According to HSE06, the (110) surface of Sc2RuSn [P4/mmm] (4.5 Å film) has a computed band gap of 0.0 eV.